DFT-r2SCAN gives Ba2EuNbO6 (Fm-3m) (remark: has imaginary modes; without LO-TO splitting) a highest zone-center phonon frequency of 799 cm⁻¹.

DFT-r2SCAN gives orthorhombic aluminum monoxycarbide (Pna2₁) (remark: without LO-TO splitting) a highest zone-center phonon frequency of 859 cm⁻¹.

r²SCAN+rVV10 predicts that Mg2GeI6 (P-31m) has a rms displacement along one axis at 0 K (Mg) of 0.067 Å, a rms displacement along one axis at 0 K (Ge) of 0.052 Å and a rms displacement along one axis at 0 K (I) of 0.045 Å.

r²SCAN+U predicts that MnZr(AsO4)2 (I-4m2) has a rms displacement along one axis at 298 K (Mn) of 0.077 Å, a rms displacement along one axis at 298 K (Zr) of 0.060 Å, a rms displacement along one axis at 298 K (As) of 0.062 Å and a rms displacement along one axis at 298 K (O) of 0.090 Å.

HSE06 + spin-orbit coupling gives negative charge carriers (e⁻) in triclinic mercury(II) tellurite (P1̄) a Seebeck coefficient at 600 K (doping 1e+18 per cm³) of -660 μV/K, a Seebeck coefficient at 600 K (doping 1e+19 per cm³) of -462 μV/K, a Seebeck coefficient at 600 K (doping 1e+20 per cm³) of -268 μV/K and a Seebeck coefficient at 600 K (doping 1e+21 per cm³) of -98 μV/K.

r²SCAN + spin-orbit coupling predicts that holes in the valence band of monoclinic AsCa₂O₇P (Cm) has a Seebeck coefficient at 300 K (doping 1e+18 per cm³) of 681 μV/K, a Seebeck coefficient at 300 K (doping 1e+19 per cm³) of 483 μV/K, a Seebeck coefficient at 300 K (doping 1e+20 per cm³) of 287 μV/K and a Seebeck coefficient at 300 K (doping 1e+21 per cm³) of 111 μV/K.

DFT-r2SCAN gives monoclinic barium praseodymium ruthenium oxide (Ba₂PrRuO₆) (C2/m) a rms displacement at 298 K (Ba, a) of 0.095 Å, a rms displacement at 298 K (Ba, b) of 0.100 Å, a rms displacement at 298 K (Ba, c) of 0.094 Å, a rms displacement at 298 K (Pr, a) of 0.068 Å, a rms displacement at 298 K (Pr, b) of 0.067 Å and a rms displacement at 298 K (Pr, c) of 0.066 Å.

r²SCAN + spin-orbit coupling predicts that negative charge carriers (e⁻) in indium vanadate-I has a Seebeck coefficient at 900 K (doping 1e+18 per cm³) of -761 μV/K, a Seebeck coefficient at 900 K (doping 1e+19 per cm³) of -563 μV/K, a Seebeck coefficient at 900 K (doping 1e+20 per cm³) of -364 μV/K and a Seebeck coefficient at 900 K (doping 1e+21 per cm³) of -164 μV/K.

DFT-r2SCAN gives monoclinic barium gallium aluminum oxide (BaGaAlO₄) (C2) a largest longitudinal e of 0.95 C/m², a largest longitudinal d of 10.2 pC/N, a largest shear d of 15.3 pC/N, a size of hydrostatic d of 6.1 pC/N, a largest longitudinal g of 113 mV m/N and a largest thickness coupling k2 of 8.7 %.

r²SCAN and r²SCAN+rVV10 predicts that rhombohedral cesium lutetium chloride (Cs₃Lu₂Cl₉) (R3̄c) has a static dielectric constant of 6.2.

DFT-r2SCAN predicts that Li2SnTeO6 (Pnn2) has a highest phonon frequency of 785 cm-1, a highest longitudinal phonon frequency at gamma of 785 cm-1, a mean phonon frequency of 393 cm-1, a Debye temperature of the mean phonon frequency of 755 K, a widest phonon gap of 24 cm-1 and a zero point energy of 73.2 meV/atom.

r²SCAN+rVV10 gives TaCl4 (C2/m) a rms displacement along one axis at 298 K (Ta) of 0.121 Å and a rms displacement along one axis at 298 K (Cl) of 0.147 Å.